MS0 run on indium selenide (In₂Se₅) (space group I4/m) finished: mean electron mass = 0.22 m_e
r2SCAN+D3(BJ)-ATM run on I₂S₂Ti (space group C2/m), neutral sulfur vacancy (site 1 of 2), 30-atom supercell, referenced to the pure elements finished: defect formation energy = 0.25 eV
r2SCAN run on titanium niobium carbide (Ti₂NbC), (100) thin film, ~10 Å thick, indexed on the ordered crystal's axes finished: work function = 4.02 eV
HSE06 run on Ca2Mg3Ag (space group P63/mmc), Hg substituting for Ag, 1 in 6 finished: substitution energy = -0.53 eV
PBEsol+DMFT run on niobium carbide (Nb₂C) (space group Pnnm) finished: largest lasting moment of a d shell in the paramagnet = 0.000 μB, largest instantaneous moment of a d shell = 1.687 μB, mass enhancement of the quasiparticles = 1.077
HSE12s run on PdCr2Te4 (space group I41/amd), Ni substituting for Cr, 1 in 8 finished: net spin moment of the cell = 20.55 μB, largest spin moment on one atom = 3.465 μB
PBEsol+U run on beta-AsCrO₄ finished: largest spin moment on one atom = 2.869 μB
r2SCAN+rVV10+SOC run on Hf₂S₂Se₄Ta (space group P3m1), neutral sulfur vacancy (next to 3 Ta), 36 atoms/cell finished: density of states within about 0.4 eV of the Fermi level = 0.216 states/eV per atom
MACE-MPA-0 (machine-learned potential) run on Y6AsSb5 (space group C2/m) finished: energy of formation = -1.22 eV/atom
r2SCAN run on Y-Co-Pd compound Y₄CoPd (space group C2/c), (001) face, film thickness 10.2 Å finished: mean distance to the nearest neighbour = 2.693 Å, distance between the film's outermost nuclei = 8.845 Å, shortest distance between two atoms = 2.542 Å
vdW-DF3-opt2 run on tungsten silicide (W₂Si) (space group Fddd) finished: density of states within about 0.4 eV of the Fermi level = 0.505 states/eV per atom
SG4 run on Ag₂BiSbSe₄ (space group Imma), (110) face, film thickness 5.7 Å (remark: doubtful: it includes the strain energy of another functional's geometry) finished: surface energy = 0.21 J/m2